KCrSeTe (space group R3m), (11-20) surface, 7.9 Å film by GW (G0W0@r²SCAN) => computed band-gap energy 1.4 eV
LaYGa2 (space group P4/mmm), (110) surface, 20.5 Å film by HSE06 hybrid DFT (remark: doubtful: it includes the strain energy of another functional's geometry) => specific surface energy 1.0 J/m^2
CaLa2Zn3 (space group P4/mmm) by r2SCAN meta-GGA => cell length a 3.729 Å, length of lattice vector c 11.18 Å, theoretical density 5.493 g/cc, mean NN distance 3.224 Å, average distance d_avg from Ca to the 8 nearest atoms 3.220 Å
tetragonal gallium monophosphide (space group P42/mnm, #136), Se_P, 1 in 16 by r2SCAN meta-GGA => substitution energy E_sub 0.7 eV
CaNi5Al7 (space group Imm2), neutral Ni vacancy (next to 6 Al and 4 Ni), 26-atom cell, from the pure elements by HSE06 hybrid DFT (remark: doubtful: it includes the strain energy of another functional's geometry) => E_f 2.0 eV
InSbGeTe4 (space group R3m), neutral Ge vacancy, 28-atom cell, from the pure elements by r²SCAN+rVV10 => E_f 0.6 eV
hexagonal Ni2La2GeAs (space group P-6m2, #187), neutral Ge_As, 24-atom cell, from the pure elements by r²SCAN+SOC => E_f 1.4 eV
Lu8CNO6 (space group Fm-3m) by HSE06 hybrid DFT => longitudinal wave velocity of the polycrystalline aggregate 5.159 km s⁻¹, polycrystalline transverse sound velocity 3.116 km s⁻¹, ΘD (elastic) 434.4 K
Mg2BrI3 (space group Pm), sheet, 2 layers by HSE06+D3 => computed band-gap energy 4.6 eV
tetragonal Hg2STe (space group I-42d, #122), neutral F_i, 32-atom cell, from the pure elements by r2SCAN meta-GGA => E_f -1.4 eV
monoclinic ZnHg6Se3Te4 (space group Cm, #8), neutral Se_i, 42-atom cell by HISS => computed largest Eg near the Fermi energy 0.394 eV, computed E_LUMO − E_HOMO 0.394 eV
tetragonal Co2RhSc3 (space group P4/mmm, #123) by N12 (remark: doubtful: it includes the strain energy of another functional's geometry) => E_form -0.5 eV atom⁻¹
monoclinic Al3In2P5 (space group Cm, #8), neutral In_P (site 5 of 5), 30-atom cell by PBEsol+D3 (remark: doubtful: the moment doesn't fit the electron count, so bands are partly filled on this k-mesh) => total spin moment ms of the cell 0.561 μB, highest spin moment of any atom 0.168 μB
trigonal Al3NiCo2(11-20) slab (space group P3m1, #156), 4.0 Å film by DFT (PBEsol) => D(E) averaged from about 0.2 eV below to about 0.2 eV above EF 0.909 states/eV per atom, spin polarization ratio near the Fermi energy -36.72 %, highest spin moment of any atom 1.699 μB
Pt2Sc3, film, in (10-10) orientation,, about 12 Å thick, with Ni for the outermost Pt by DFT-LDA => D(E) averaged from about 0.2 eV below to about 0.2 eV above EF 0.943 states/eV per atom
orthorhombic Cd3PbSe3Te (space group Pmm2, #25), neutral V_Cd (next to 2 Se and 2 Te), 32-atom cell by DFT (PBEsol) => computed largest Eg near the Fermi energy 0.495 eV, computed E_LUMO − E_HOMO 0.495 eV
Pd3Au2In2Sn (space group R3m) by GAM (remark: doubtful: it includes the strain energy of another functional's geometry) => E_form -0.2 eV atom⁻¹
monoclinic Zr8C3N2 (space group C2/m, #12) by r2SCAN meta-GGA => D(E) averaged from about 0.4 eV below to about 0.4 eV above EF 0.394 states/eV per atom
NaCd2InS4 (space group I-42m), neutral Na-on-In antisite, 32-atom cell, from the pure elements by SevenNet-0 (machine-learned potential) => E_f 1.8 eV
tetragonal In2AuSc3 (space group P4/mmm, #123), Ga_In, 1 in 8 by HSE06 hybrid DFT (remark: doubtful: it includes the strain energy of another functional's geometry) => substitution energy E_sub -0.2 eV
tetragonal GaIn4P5(1 0 0) slab (space group I-4m2, #119), 8.2 Å film by vdW-DF2 => computed minimum vertical band gap 1.075 eV [experiment: bulk Ga0.2In0.8P (alloy, F-43m): band gap 1.54 eV (single crystal, 300 K, direct, absorption)]
Ca2ZnCu11Ge4 (space group I4/mmm) by r2SCAN meta-GGA => theoretical density 7.056 g/cc, mean NN distance 2.518 Å, cell length a 5.825 Å, length of lattice vector c 15.74 Å, average distance d_avg from Cu to the 6 nearest atoms 2.476 Å, average distance d_avg from Zn to the 6 nearest atoms 2.525 Å
trigonal Mo2WZrS8 (space group P3m1, #156), neutral V_S (site 8 of 8), 36-atom cell, from the pure elements by DFT-LDA (remark: doubtful: it includes the strain energy of another functional's geometry) => E_f 2.5 eV
ScAuIn5 (space group P4/mmm), neutral In-on-Au antisite, 28-atom cell, from the pure elements by r²SCAN+SOC (remark: doubtful: it includes the strain energy of another functional's geometry) => E_f 1.6 eV
cubic trinickel silicide (space group Pm-3m, #221), Sb_Si, 1 in 8 by HSE06 hybrid DFT => D(E) averaged from about 0.4 eV below to about 0.4 eV above EF 0.302 states/eV per atom
cubic ZnSrBaSeO6 (space group F-43m, #216) by MACE-MPA-0 (machine-learned potential) => K0 120 GPa
rhombohedral Mo7Ta(10-10) slab (space group R-3m, #166), 3.9 Å film by r2SCAN meta-GGA => D(E) averaged from about 0.2 eV below to about 0.2 eV above EF 0.914 states/eV per atom
trigonal Nb2Li2Se3S (space group P3m1, #156) by HSE06 hybrid DFT => computed largest Eg near the Fermi energy 1.022 eV, computed E_LUMO − E_HOMO 1.022 eV
orthorhombic In2PdCa (space group Cmcm, #63) by r2SCAN meta-GGA => volume 23 A^3/atom
orthorhombic In3Te(0 0 1) slab (space group Pnma, #62), 9.7 Å film by DFT-LDA => work function 4.1 eV
low-temperature orthorhombic sodium cyanide(0 0 1) slab (space group Pmmn, #59), 9.7 Å film by DFT-LDA => ionization energy 7.2 eV
cubic Nb4Ba3O12 (space group Im-3m, #229), neutral H_i, 38-atom cell by HSE12 (remark: doubtful: the k-mesh, or the interpolation on it, may be too coarse) => D(E) averaged from about 0.4 eV below to about 0.4 eV above EF 0.166 states/eV per atom